DFT results

Crystal; Space group; System; Method; Remark; Result; experiment
GdCoPb₅; P4/mmm, No. 123; -; HSE; -; calculated electronic band gap 0.00 eV; -
HfCrAl6; P4/mmm; -; PET-OMat-S (machine-learned potential); -; "Voigt–Reuss–Hill shear modulus 81.33 GPa; Young's modulus E in the Hill approximation 193.2 GPa; elastic stiffness c11 185.5 GPa; elastic stiffness c12 62.81 GPa; elastic stiffness c13 54.79 GPa; elastic stiffness c33 213.8 GPa"; -
GaAl₃P₃As; Pm, No. 6; -; SCAN+rVV10; -; V/N 20.9 Å3/atom; -
CoPt₂Cu₂Al; Fmm2, No. 42; -; r²SCAN; doubtful: the cells may be in different spin or electronic states, so their differences needn't come from the stated change; "DOS near EF (about ±0.2 eV) 0.786 states/eV per atom; spin polarisation in the vicinity of the Fermi level -32.82 %; maximum atom-resolved spin moment 1.785 μ_B"; -
Cs2AgCl; Cmcm; -; GAM; -; E_f -0.94 eV/atom; -
SrBi₂O₆; P3̄1m, No. 162; uniaxial strain ε = +1% along [112̄0]; GGA-PBEsol; -; "median optical transition energy 6.748 eV; E(ε) − E(0) 0.496 meV atom⁻¹; uniaxial stress (+ tensile, − compressive) 1.104 GPa"; -
SnPbGe4Si10; Amm2; -0.75% biaxial strain in the (010) plane; HSE; -; calculated electronic band gap 0.92 eV; -
PtPdIn₄; P4/mmm, No. 123; -; PET-OMat-S (machine-learned potential); -; E_f -0.45 eV/atom; -
Fe₂Rh₅Si; Pbam, No. 55; -; BEEF-vdW; -; magnetic moment per atom 1.15 μB per atom; -
EuReNO₂; I4/mcm, No. 140; -; PBE+U; -; "lattice constant a 5.659 Å; lattice constant c 7.839 Å"; -
Ac₂SeTeF₂; P3̄m1, No. 164; -; M06-SX; -; "calculated lowest direct bandgap 2.451 eV; reciprocal of the direction-averaged inverse hole effective mass 0.522 m₀"; -
Hf₅In₃; Cmmm, No. 65; -; PET-OMAD-S (machine-learned potential); -; "Voigt–Reuss–Hill shear modulus 43.92 GPa; Young's modulus E in the Hill approximation 114.3 GPa; ν_VRH 0.301; vL (polycrystal) 3.561 km/s; vt (polycrystal) 1.899 km/s; Debye temperature from elastic wave velocities 228.6 K"; -
MAX-phase Zr₂InN; -; -; rVV10; -; DOS near EF (about ±0.2 eV) 0.430 states/eV per atom; -
C4H12Br4FeAs; F-43m; -; SevenNet-l3i5+D3(BJ) (machine-learned potential); without LO-TO splitting; highest Γ-point phonon frequency 3067 cm-1; -
Ca₂Au₄GaGe₃; P4̄m2, No. 115; -; SCAN; doubtful: the average over energy may be far from the value at the Fermi level itself, and can even change the other way; DOS near EF (about ±0.2 eV) 0.388 states/eV per atom; -
wurtzite CdS; P63mc; -; QSGW; -; calculated lowest direct bandgap 2.871 eV; band gap 2.5 eV (wurtzite, bulk)
H₈TiAs₂F₆; P3̄m1, No. 164; -; rev-vdW-DF2; doubtful; reciprocal of the direction-averaged inverse hole effective mass 1.934 m₀; -
Sc2S2Se; R3m; -; PET-OMAD-S+D3(BJ) (machine-learned potential); -; V/N 20.0 Å3/atom; -
InAl₅SbAs₅; Pmm2, No. 25; -; HSE; -; electron effective mass m* 0.29 m₀; -
NbSn₃Se₇Te; P3m1, No. 156; -; r2SCAN+D3(BJ); -; "mass density 6.241 g/cm³; mean nearest-neighbour (NN) spacing 2.737 Å; lattice constant a 3.698 Å; lattice constant c 25.37 Å; Sn-site bond length averaged over the 6 nearest neighbours 2.783 Å"; -
Ag₈Pb; I4/mmm, No. 139; -; GGA-PBEsol; -; E_f 0.04 eV/atom; -
Sn6Ge7Pb3; Pm; at 2 GPa; HSE; -; calculated electronic band gap 0.00 eV; -
MgCl₂ (magnesium chloride); -; atomically thin sheet; TASK; -; E_vac − E_VBM 8.90 eV; -
Sc₃Zr₂Co₂; C2/m, No. 12; under an applied pressure of 12 GPa; PBEsol+DMFT; -; "highest long-lived on-site d-electron moment in the paramagnetic (PM) phase 0.104 μ_B; max. d-shell μ_inst 1.394 μ_B; quasiparticle mass enhancement 1.067"; -